Simulation summary

Si–N bond cleavage in SiF3-N(SiH3)2 (a silicon nitride cluster model) by HF2⁻ with NH4⁺ in aqueous solution, microsolvated by 3 additional H2O, c(preassociated etchant) = 1 mol/L, competing associative path, not the lowest path found | ωB97M-V/C-PCM//B3LYP-D4 (remark: this method missed its lab check; rough, as a constrained structure stands in for a saddle; ωB97M-V's Si-N barriers are far below those from measured etch rates) | ΔG‡ at 25 °C (maximum rise in G from the reactants or any prior minimum): 41.3 kJ/mol